{"compound": "monoclinic HfO2", "space_group": "P21/c, #14", "system": "Si-Si pair (Si_Hf–Si_Hf), charge -1, spin 1/2, about C1 symmetry, nucleus: O with 3 Hf at 2.09 to 2.15 Å, 2.75 Å from the atom with the most spin", "method": "DD-PBE0 on HSE06 geometries", "remark": "this charge is never the stable one", "a_iso(¹⁷O) [MHz]": -56.9, "anisotropic ¹⁷O hyperfine coupling constant b (A∥ = a + 2b) [MHz]": -6.85, "electric quadrupole interaction constant eQV_zz/h of O-17 [MHz]": 0.65, "N↑ − N↓ in the atom's Voronoi cell [electrons]": 0.066}
{"compound": "amorphous In-Ga oxide (In:Ga = 1:1)", "system": "Ga atom (with a share of the trapped electrons; neighbours O at 1.89, 1.93 and 1.96 Å; nearest metal In at 2.77 Å; 1.69 Å from the defect) at an O vacancy with one H 3.2 Å away (charge -1; as H on metal; the missing O was bonded to 3 In and 1 Ga; the metals nearest to the vacant site are Ga at 1.7 Å, In at 1.8 Å, In at 2.5 Å, Ga at 3.6 Å and Ga at 3.7 Å)", "method": "r²SCAN", "remark": "a learned potential made the glass; metals trap two of the electrons, and in HSE06 such forms are almost never as stable as charge +1", "change in atomic-sphere s occupancy Δns (same atom, with the defect minus without)": 0.13}